1. Ge3MoN4 (R3m): r2SCAN meta-GGA density 6.10 g/cm³, energy above competing phases 135 meV/atom, cohesive energy 4.68 eV/atom, states at Fermi level 0.09 per eV per atom